{"formula": "Cu₆Sn₅ intermetallic", "sg": "C2/c, no. 15", "case": "(100) surface", "xc": "r2SCAN", "work function [eV]": 4.53}
{"formula": "ZrB₄ (zirconium boride)", "sg": "P4/mbm, no. 127", "case": "(111) surface", "xc": "r2SCAN+rVV10", "work function [eV]": 3.70}
{"formula": "GdFeNi4", "sg": "Cmmm", "case": "(201) surface", "xc": "r2SCAN", "work function [eV]": 3.93}
{"formula": "Ba₉Nb₁₀O₃₀ (barium niobium oxide)", "sg": "P1̄, no. 2", "case": "(111̄) surface", "xc": "r2SCAN", "work function [eV]": 2.42}
{"formula": "Pt₂PdSi (platinum palladium silicide)", "sg": "Pnma, no. 62", "case": "(111) surface", "xc": "r2SCAN", "work function [eV]": 5.06}
{"formula": "Ba₃CuGa₂ intermetallic", "sg": "C2/c, no. 15", "case": "(131) surface", "xc": "r2SCAN", "work function [eV]": 2.69}
{"formula": "MgNi₂O₃(O₂)", "sg": "Cmcm, no. 63", "case": "(010) surface", "xc": "r2SCAN", "work function [eV]": 4.76}
{"formula": "Pd3Pb2S2", "sg": "R-3m", "case": "(01-15) surface", "xc": "RPBE", "work function [eV]": 4.31}
{"formula": "Ca3YPt4", "sg": "I4/mmm", "case": "(114) surface", "xc": "r2SCAN", "work function [eV]": 3.05}
{"formula": "Nd2ZnSb4", "sg": "P-4m2", "case": "(113) surface", "xc": "r2SCAN+rVV10", "work function [eV]": 4.37}
{"formula": "ReGe2", "sg": "Pnma", "case": "(111) surface", "xc": "r2SCAN", "work function [eV]": 4.74}
{"formula": "MgPd₅Ag₂ intermetallic", "sg": "I4/mmm, no. 139", "case": "(114) surface", "xc": "r2SCAN", "work function [eV]": 4.72}
{"formula": "fcc Ni (331) surface", "case": "no spin", "xc": "r2SCAN", "work function [eV]": 4.76, "experiment": "Ni (fcc, Fm-3m): work function 5.15 eV"}
{"formula": "ZrCu₂Al₅ intermetallic", "sg": "I4/mmm, no. 139", "case": "(101) surface", "xc": "r2SCAN", "work function [eV]": 4.39}
{"formula": "ScO (scandium oxide)", "sg": "Pmmn, no. 59", "case": "(021) surface", "xc": "r2SCAN", "work function [eV]": 3.84}
{"formula": "HfZr3S6", "sg": "C2/m", "case": "(010) surface", "xc": "r2SCAN+rVV10", "work function [eV]": 4.06}
{"formula": "NbPt₃ intermetallic", "sg": "Pmmn, no. 59", "case": "(102) surface", "xc": "r2SCAN+rVV10", "work function [eV]": 5.11}
{"formula": "Nb₄SiC₂ (130) surface", "sg": "Cmcm, no. 63", "xc": "r2SCAN", "work function [eV]": 4.15}
{"formula": "Sc₃Pd₂Hg₃ intermetallic", "sg": "P6̄2m, no. 189", "case": "(101̄0) surface", "xc": "r2SCAN", "work function [eV]": 4.08}
{"formula": "Y3Pt4Si4", "sg": "Immm", "case": "(101) surface", "xc": "r2SCAN", "work function [eV]": 2.96}
{"formula": "Hf2Al", "sg": "I4/mcm", "case": "(312) surface", "xc": "r2SCAN", "work function [eV]": 4.06}
{"formula": "Tb₂PdAl₄Ge₂ (terbium palladium aluminum germanide)", "sg": "I4/mmm, no. 139", "case": "(001) surface", "xc": "r2SCAN", "work function [eV]": 2.79}
{"formula": "ZrCoAs (zirconium cobalt arsenide)", "sg": "Pnma, no. 62", "case": "(013) surface", "xc": "r2SCAN", "work function [eV]": 3.85}
{"formula": "Ag₃Au₄ intermetallic", "sg": "Immm, no. 71", "case": "(015) surface", "xc": "r2SCAN", "work function [eV]": 4.76}